rev-vdW-DF2 run on the reaction CH3CH2CHC* → CH3CHCHC* + H* on Si/Ti-terminated C54-TiSi2(131) (axes a < b < c) (remark: not checked against measurements) finished: reaction energy (each species adsorbed separately) = 0.00 eV
r2SCAN+rVV10 run on hydroxylated α-Al2O3(0001), with 15.3 bridging OH per nm², reaction O-H* + Ni(acac)2 → O-Ni(acac)* + Hacac (first ligand exchange), 1.37 nm² cell (remark: not checked against measurements) finished: reaction energy (from the separated reactants to the separated products) = 0.19 eV, reaction energy (from the separated reactants to the separated products, at the best site found) = 0.00 eV, reaction energy (from the separated reactants to the adsorbed products, before desorption) = -1.00 eV, desorption energy of the gaseous product = 1.19 eV
HSE06-D3(BJ)//r2SCAN+rVV10 run on Ge(100)-(2×1):H with one H per dimer atom, etch step (*Ge)2(*GeH)Ge• + HF(g) → (*Ge)2(*GeH)GeF + H(g) (the dangling bond taking F from HF), periodic slab with a lateral area of 1.28 nm² (remark: not checked against measurements) finished: reaction energy (from the separated reactants to the separated products) = 1.17 eV
r2SCAN+rVV10//rev-vdW-DF2 run on surface reaction CH₃C(CH₃)NCCH₂* → CH₃CCH₃* + CH₂CN* on η2 CuAl(001) (Al/Cu termination, b < c < a setting) (remark: not checked against measurements) finished: reaction energy (each species adsorbed separately) = -0.19 eV
rev-vdW-DF2 run on reaction Sc(Me-amd)Cp2* + H* → Sc(Me-amd)(Cp)* + CpH* on Sc/Si-terminated ScSi(010) (axes c < a < b), Me-amd: N,N'-dimethylacetamidinate (remark: this method puts whole depositions too far uphill; an adsorbate's ring lies on the surface, and has nearly left its metal) finished: reaction energy (each species adsorbed separately) = 0.27 eV
RPBE//rev-vdW-DF2 run on CCCH₂CHC(O)O(ads) → CCCH₂CC(O)O(ads) + H(ads) on the Ir(100) surface (remark: not checked against measurements) finished: reaction energy (each species adsorbed separately) = -0.35 eV
rev-vdW-DF2//r2SCAN+rVV10 run on W(110) with a terrace I density of 0.9 per nm², etch step *W + *I → WI(g) (the W is an adatom, and takes I from the terrace), lateral cell area of 1.13 nm² (remark: not checked against measurements) finished: reaction energy (to the adsorbed products, before desorption) = 0.52 eV
r2SCAN+rVV10//rev-vdW-DF2 run on TaBr* → Ta* + Br* bond scission on Si-terminated TaSi₂ (101̄2) pre-covered with 15.7 Si nm⁻², simulation cell of 1.53 nm² in the surface plane (remark: this method puts whole depositions too far uphill; the surface itself rearranges; the layer rearranges into a lower form than its reference; an adsorbed state may be short-lived; the layer has a lower arrangement that the search missed; the layer is metastable) finished: reaction energy (each species adsorbed separately) = 0.90 eV
PBE0-D3(BJ) on r2SCAN+rVV10 geometries run on amorphous phase of SrTiO₃, reaction Ti-O + NH3 → Ti-NH2 + H-O of one molecule with one Ti-O bond, single representative site, bond length 1.83 Å, nearest neighbors 5 O for the attacked Ti and 2 Ti and 2 Sr for the leaving O, whose other bonds lie at 90°, 94° and 129° to the breaking bond (remark: the same calculation in r2SCAN+rVV10 missed its lab check on reaction energies; a learned potential made the glass; other bonds change too; the search is unsure in glasses with a metal; the attacked bond doesn't fully break) finished: reaction energy (from the free gas and the empty glass, negative if favourable) = 0.96 eV
rev-vdW-DF2//r2SCAN+rVV10 run on CuCl(110) slab, ligand transfer Cl* + BBr3 → Br* + BClBr2, which hands Br to a top Cu atom (originally bonded to 3 Cl), lateral cell area of 1.60 nm² (remark: not checked against measurements; the ligand ends on another atom; the whole slab distorted, so it may not be the real surface) finished: reaction energy (from the separated reactants to the separated products) = -0.11 eV
rev-vdW-DF2 run on the reaction Mo(NH3)(CO)6* → Mo(NH3)(CO)5* + CO* on Mo/N-terminated β-Mo2N(001) (remark: this method puts whole depositions too far uphill) finished: reaction energy (each species adsorbed separately) = -2.57 eV
optB88-vdW//rev-vdW-DF2 run on the reaction Al(CH3)I* → AlI* + CH3* on Al/Cu-terminated θ-CuAl2(101) (remark: this method puts whole depositions too far uphill) finished: reaction energy (each species adsorbed separately) = 0.21 eV